Q: What does RPBE//rev-vdW-DF2 give for the reaction Mo(EtCp)2* → Mo(EtCp)* + (EtCp)* on Mo(110)?
A: The forward activation barrier from the adsorbed reactant is 0.25 eV.

Q: What does RPBE//rev-vdW-DF2 give for H-H bond scission in adsorbed H<sub>2</sub> to give 2 H* on Ru(0001) (remark: it probably has a faster way to split)?
A: The forward activation barrier from the adsorbed reactant is 0.04 eV and the apparent activation barrier, referenced to the gas-phase reactant is -0.25 eV.

Task: estimate the rev-vdW-DF2 result for CH<sub>2</sub>NH(ads) → CH<sub>2</sub>N(ads) + H(ads) on the Rh(111) surface (remark: this method missed its lab check).
Answer: forward activation barrier from the adsorbed reactant 1.01 eV and apparent activation barrier, referenced to the gas-phase reactant -0.70 eV